Calculated properties

According to r2SCAN+rVV10, Bi₃SbBrCl₃ in C2/m, #12 has an average volume per atom of 31.9 A^3/atom. According to r2SCAN, RhIrS₃ in P2/c, #13 has an average volume per atom of 15.8 A^3/atom. At the r2SCAN+rVV10 level, Ru2GaAl3 in P4mm shows an average volume per atom of 13.7 A^3/atom. According to r2SCAN, Cs4ZrTe3Se in Pnma has an average volume per atom of 49.8 A^3/atom.